Calculated properties

We ran r2SCAN+rVV10 on a nanosheet of CrH₂O₂ (No. 36) (1L) (remark: not the ground state; doubtful) and found that its m_h* (harmonic average over directions) is 2.299 m0.
When KO3Br (R3m) is calculated with r2SCAN, the m_h* (harmonic average over directions) is 1.455 m0.
We ran PBEsol+D3 on a sheet of In2Ga2Se3S (remark: doubtful) and found that its m_h* (harmonic average over directions) is 0.297 m0.
We ran LDA on a nanosheet of rhombohedral molybdenum(IV) selenide (1L) and found that its m_h* (harmonic average over directions) is 0.647 m0.
When BGa₃P₄ (No. 215) is calculated with PBEsol, the m_h* (harmonic average over directions) is 0.325 m0, the polycrystalline shear modulus in the Voigt-Reuss-Hill approximation is 64.76 GPa, the E_VRH is 159.7 GPa, the highest Gamma-point phonon wavenumber of the calculated cell is 588.5 cm^-1, the mixing energy relative to BP and GaP in the F4̄3m structure is 131.6 meV/atom and the Hill-averaged Poisson ratio is 0.233.
We ran PBE+D3(BJ) on a nanosheet of silver tetrachloroaluminate (No. 12) (1L) and found that its m_h* (harmonic average over directions) is 2.242 m0.
When Al₂N₅Sc₂Y (No. 12) is calculated with LDA, the m_h* (harmonic average over directions) is 0.419 m0.
We ran PBE on ClI₂Na₃ (No. 15) (remark: doubtful) and found that its m_h* (harmonic average over directions) is 1.058 m0.
We ran r2SCAN+rVV10 on Al₃Ga₄O₁₂Sc (No. 1) and found that its m_h* (harmonic average over directions) is 3.723 m0 and its mixing energy relative to GaAlO₃ and GaScO₃ in the Cm structure is -13.24 meV/atom.
We ran rev-vdW-DF2 on B2CSe (R3m) and found that its m_h* (harmonic average over directions) is 0.364 m0.
We ran PBE+D3(BJ) on a sheet of SrFI (P4/nmm) (1 layer) (remark: doubtful) and found that its m_h* (harmonic average over directions) is 0.804 m0.
We ran PBEsol on GaMgO₄Sc (No. 160) and found that its m_h* (harmonic average over directions) is 1.460 m0, its polycrystalline shear modulus in the Voigt-Reuss-Hill approximation is 68.57 GPa, its E_VRH is 181.0 GPa, its second-order elastic constant C11 is 265.8 GPa and its second-order elastic constant C12 is 136.7 GPa.
When AlIn₃Se₄ (No. 156) is calculated with vdW-DF2, the m_h* (harmonic average over directions) is 0.193 m0.
We ran PBE+D3 on BiSb₃Se₃Te₃ (No. 6) (remark: doubtful: the gap is so narrow that the bands may be inverted) and found that its m_h* (harmonic average over directions) is 0.183 m0.
We ran PBE+D3 on As₅O₁₂Sb₃ (No. 1) and found that its m_h* (harmonic average over directions) is 2.857 m0.
When Al3InP2Sb2 (Fmm2) is calculated with PBEsol, the m_h* (harmonic average over directions) is 0.179 m0 and the mixing energy relative to In₂PSb and Al₂PSb in the P4̄m2 structure is 0.903 meV/atom.